* tetragonal ordered Hf$_{0.75}$Ti$_{0.25}$O$_{2}$ [I-42m, no. 121], at 16 GPa: GGA-PBEsol volumetric change -6.502 %
* ZrSi3C2Ge2 [R3m], at 5 GPa: GGA-PBEsol volumetric change -3.716 %
* rhombohedral BiFeO3 [R3c], at 20 GPa: GGA-PBE volumetric change -13.35 %
* tetragonal LuBiAl$_{2}$O$_{6}$ [P4/mmm, no. 123], at 2.5 GPa: GGA-PBE volumetric change -1.226 %
* trigonal ordered Ga$_{0.5}$Al$_{0.5}$BN$_{2}$ [P3m1, no. 156], at 8 GPa: PBE+D3(BJ) volumetric change -10.66 %
* trigonal TiPtSe$_{2}$Te$_{2}$ [P-3m1, no. 164], at 1 GPa: rev-vdW-DF2 volumetric change -2.121 %
* tetragonal Ba$_{2}$TiSnO$_{6}$ [P4/mmm, no. 123], at 16 GPa: GGA-PBEsol volumetric change -7.732 %
* hexagonal NaZn$_{2}$ [P6/mmm, no. 191], at 16 GPa: GGA-PBEsol volumetric change -21.88 %
* rhombohedral TiYSc$_{2}$O$_{6}$ [R32, no. 155], at 15 GPa: GGA-PBE volumetric change -9.290 %
* NaLiSO [P3m1], at 10 GPa: GGA-PBE volumetric change -19.99 %
* trigonal GeSi$_{5}$C$_{6}$ [P3m1, no. 156], at 6 GPa: GGA-PBE volumetric change -2.723 %
* tetragonal ordered SrZr$_{0.5}$Ti$_{0.5}$O$_{3}$ [P4mm, no. 99], at 4 GPa: GGA-PBEsol volumetric change -2.549 %